KNbMoO6 [P1]; r2SCAN meta-GGA; energy of formation: -2.48 eV/atom